Simulation summary

Q: What does DFT (r2SCAN) give for YTh2P3 (Immm)?
A: The Im ε_inter at ħω = 3 eV is 7.4 and the Im ε_inter at ħω = 5 eV is 9.3.